Simulation summary

potassium bismuth titanium oxide (KBiTi$_2$O$_6$) (Fm$\bar{3}$m) by LDA (VWN) (remark: doubtful) → hole mass (harmonic mean over directions) 1.375 m_e
zirconium bromide (ZrBr$_4$) (P2/c), (001) in-plane biaxial strain of +3%, no out-of-plane cell relaxation by optB86b-vdW (remark: doubtful) → hole mass (harmonic mean over directions) 1.777 m_e
LaCuSTe (P2$_1$/c), under biaxial strain of -0.75% in the (010) plane by PBE+D3 → hole mass (harmonic mean over directions) 0.281 m_e, energy relative to the unstrained cell 0.887 meV/atom, mean in-plane stress, positive in tension -0.887 GPa
Se5S (P1), +2% uniaxial strain along [001], other dimensions held by GLLB-SC (remark: doubtful) → hole mass (harmonic mean over directions) 0.512 m_e
cadmium beryllium nitride (CdBe$_2$N$_2$) (P$\bar{3}$m1) by DFT-LDA → hole mass (harmonic mean over directions) 0.648 m_e
lonsdaleite Si, +0.8% [0001] uniaxial strain by rSCAN → hole mass (harmonic mean over directions) 0.261 m_e, energy relative to the unstrained cell 0.854 meV/atom, uniaxial stress, positive in tension 1.709 GPa [lab value: unstrained Si (Fd-3m): hole mass 0.49 m_e (300 K)]
lithium tantalum niobium oxide (Li$_2$TaNbO$_6$) (R3), +3.6% [0001]/[1$\bar{1}$00] shear strain by GGA-PBE (remark: doubtful) → hole mass (harmonic mean over directions) 1.838 m_e
ZnCdSSe (R3m) by WC → hole mass (harmonic mean over directions) 0.234 m_e
gallium aluminum nitride (GaAlN$_2$) (P3m1) by GLLB-SC → hole mass (harmonic mean over directions) 0.776 m_e
15R-ZnS, (0001) in-plane biaxial strain of -3%, no out-of-plane cell relaxation by GGA-PBE → hole mass (harmonic mean over directions) 0.433 m_e, energy relative to the unstrained cell 21.37 meV/atom, mean in-plane stress, positive in tension -5.760 GPa [lab value: unstrained ZnS (phase not stated): hole mass 0.58 m_e (300 K, zincblende and wurtzite not distinguished)]
Ga3AlN4 (P3m1) by GGA-PBE → hole mass (harmonic mean over directions) 0.503 m_e
CsNaO$_8$I$_2$ (R$\bar{3}$m) by GGA-PBE (remark: doubtful) → hole mass (harmonic mean over directions) 4.515 m_e